* NiAg (Pmma): DFT-PBEsol (remark: without LO-TO splitting) highest phonon wavenumber at q = 0 (without LO–TO splitting) 233 1/cm
* Hg2 O7 Zn5 (I-4m2, #119): DFT-r2SCAN (remark: without LO-TO splitting) highest phonon wavenumber at q = 0 (without LO–TO splitting) 529 1/cm
* C6 K2 Ta1 Zr1 (Fm-3m, #225): MACE-MPA-0 (machine-learned potential) (remark: without LO-TO splitting) highest phonon wavenumber at q = 0 (without LO–TO splitting) 670 1/cm
* Fe2 In1 O6 Ta1 (R3, #146): PET-OMat-S (machine-learned potential) (remark: without LO-TO splitting) highest phonon wavenumber at q = 0 (without LO–TO splitting) 721 1/cm
* In4 Ti5 (I4/mmm, #139): PET-OMat-S (machine-learned potential) (remark: without LO-TO splitting) highest phonon wavenumber at q = 0 (without LO–TO splitting) 258 1/cm
* C15H10O2 (P-1, #2), P = 2 GPa: rVV10 (remark: doubtful: the cell isn't fully relaxed; without LO-TO splitting) highest phonon wavenumber at q = 0 (without LO–TO splitting) 3166 1/cm
* Au2 S4 W1 (I-42m, #121): rev-vdW-DF2 (remark: without LO-TO splitting) highest phonon wavenumber at q = 0 (without LO–TO splitting) 421 1/cm
* Ge1 O5 Sc2 (C2/c, #15), -2% axial strain in the [010] direction: DFT-r2SCAN (remark: without LO-TO splitting) highest phonon wavenumber at q = 0 (without LO–TO splitting) 862 1/cm